{"formula": "AgVTeO6", "sg": "P-31c", "xc": "r2SCAN + spin-orbit coupling", "spin splitting of the valence band [meV]": 0.00, "spin-splitting coefficient α_VB [eV Å]": 0.00, "conduction-band spin splitting [meV]": 0.00, "conduction-band spin-splitting constant α [eV Å]": 0.00}
{"formula": "Tl2ThF6", "sg": "P-62m", "xc": "r2SCAN + spin-orbit coupling", "spin splitting of the valence band [meV]": 0.00, "conduction-band spin splitting [meV]": 0.00}